When the reaction O-[C4H12NSi]* + MoCl5 → O-MoCl4* + [C4H12NSi]Cl at a full inhibitor layer of bis(dimethylamino)dimethylsilane (bound by SiMe2(NMe2)2 + H* → SiC4H12N* + C2H7N; 1.4 per nm²), less one molecule per cell, on Cu₂O(100) slab with 5.6 bridge-bonded OH per nm² (native Cu oxide model) (1.43 nm² supercell) is calculated with r2SCAN+rVV10, the reacting Si-Cl distance at the transition state is 2.32 Å, the reacting Mo-O distance at the transition state is 2.09 Å, the reacting Si-O distance at the transition state is 2.09 Å and the reacting Mo-Cl distance at the transition state is 2.43 Å.